Computed values

Formula, Symmetry, Theory, Direct optical absorption onset E_onset at 10 μm⁻¹ [eV], Absorption coefficient at 589 nm from direct transitions [per μm], Maximum theoretical PV efficiency for a 0.5-micrometer-thick absorber (direct absorption only) [%]
LiRa4Sb3O12, "Im-3m, no. 229", r²SCAN shifted to the HSE06 gap, 4.59, 0.00, 1.2